{"formula": "O-vacancy–2H complex near the interface of an Al₂O₃ overlayer on In₀.₅Ga₀.₅As(110)", "case": "in a-Al₂O₃, 0.3 Å from In₀.₅Ga₀.₅As/Al₂O₃ interface 1 at the top In₀.₅Ga₀.₅As(110) surface", "xc": "HISS", "remark": "one site in one model; one charge is only metastable; the glass itself may hold the carrier; includes a wider rearrangement of the stack; the same calculation in HSE06 missed its lab check", "trap energy ET − EV for the +2/0 transition, with respect to the In₀.₅Ga₀.₅As valence band [eV]": 1.18}
{"formula": "single indium vacancy near the interface of fully strained In₀.₅Ga₀.₅As on (001)-oriented InP", "case": "interface 1, 2.2 Å into In₀.₅Ga₀.₅As, 4×As coordination", "xc": "DFT-HSE06", "remark": "one site in one model; one charge is only metastable; the defect moves or rebonds away from this site; not converged with the cell's size; this method missed its lab check", "trap energy ET − EV for the +1/0 transition, with respect to the In₀.₅Ga₀.₅As valence band [eV]": 0.73, "energy from the +1/0 defect transition level up to the In₀.₅Ga₀.₅As CBM [eV]": -0.22, "trap energy ET − EV for the +1/0 transition, with respect to the InP valence band [eV]": 1.20, "energy from the +1/0 defect transition level up to the InP CBM [eV]": 0.13}
{"formula": "single arsenic vacancy near the interface of fully strained In₀.₅Al₀.₅As on (001)-oriented In₀.₅Ga₀.₅As", "case": "0.7 Å into the In0.5Ga0.5As from interface 1, at a site bonded to 1 Al + 1 Ga + 2 In", "xc": "DFT-HSE06", "remark": "one site in one model; one charge is only metastable; this method missed its lab check", "trap energy ET − EV for the +1/0 transition, with respect to the In₀.₅Ga₀.₅As valence band [eV]": 0.78, "energy from the +1/0 defect transition level up to the In₀.₅Ga₀.₅As CBM [eV]": -0.26, "trap energy ET − EV for the +1/0 transition, with respect to the In₀.₅Al₀.₅As valence band [eV]": 1, "energy from the +1/0 defect transition level up to the In₀.₅Al₀.₅As CBM [eV]": 0.34, "trap energy ET − EV for the +1/-1 transition, with respect to the In₀.₅Ga₀.₅As valence band [eV]": 0.74, "energy from the +1/-1 defect transition level up to the In₀.₅Ga₀.₅As CBM [eV]": -0.23}